Calculations on Sc3Cu4Si2 [P-62m] with r²SCAN yield a real part of the dielectric constant at a wavelength of 633 nm of 4.8 and an imaginary dielectric function ε2(633 nm) of 20.
Calculations on trigonal NbVC [P3m1] with r²SCAN yield a real part of the dielectric constant at a wavelength of 633 nm of 7.8 and an imaginary dielectric function ε2(633 nm) of 26.